Within r2SCAN+rVV10, SiMe3(OMe) adsorbed on Si(100)-(2×1), with one H on each dimer atom (adsorbed without dissociation, 0.85/nm²) is found to have a deformation energy of the surface of 0.00 eV, an E(adsorbate in adsorbed geometry) − E(relaxed free adsorbate) of 0.01 eV, an adsorbate-surface interaction energy relative to the deformed fragments of -0.35 eV and a dispersion component of the adsorption energy from the nonlocal correlation functional of -0.28 eV.

SiH3 on a free-standing MoS2 monolayer (adsorbed without dissociation, 0.72/nm²) was studied in r2SCAN+rVV10 (remark: the gap nearly closes, so it's sensitive to the cell and method), where its deformation energy of the surface equals 0.25 eV, its E(adsorbate in adsorbed geometry) − E(relaxed free adsorbate) equals 0.01 eV, its adsorbate-surface interaction energy relative to the deformed fragments equals -0.76 eV, its dispersion component of the adsorption energy from the nonlocal correlation functional equals -0.20 eV, its change in zero-point vibrational energy on adsorption equals 0.12 eV and its highest harmonic ν̃ of the adsorbate equals 2276 cm⁻¹.

CF2 adsorbed on Si-CH3-terminated a-SiO2 (4.1 Si-CH3 nm⁻²) (adsorbed without dissociation, 0.69/nm²) was studied in r2SCAN+rVV10 (remark: one small patch, and a learned potential made the glass; at best metastable, as a reacted form is lower in r2SCAN+rVV10), where its deformation energy of the surface equals 0.01 eV, its E(adsorbate in adsorbed geometry) − E(relaxed free adsorbate) equals 0.00 eV, its adsorbate-surface interaction energy relative to the deformed fragments equals -0.37 eV, its dispersion component of the adsorption energy from the nonlocal correlation functional equals -0.23 eV, its change in zero-point vibrational energy on adsorption equals 0.03 eV and its highest harmonic ν̃ of the adsorbate equals 1223 cm⁻¹.

Within r2SCAN+rVV10, Me2S2 adsorbed on hydroxylated α-Al2O3(0001), with 15.3 bridging OH per nm² (adsorbed without dissociation, 0.73/nm²) is found to have a deformation energy of the surface of 0.03 eV, an E(adsorbate in adsorbed geometry) − E(relaxed free adsorbate) of 0.01 eV, an adsorbate-surface interaction energy relative to the deformed fragments of -0.62 eV and a dispersion component of the adsorption energy from the nonlocal correlation functional of -0.29 eV.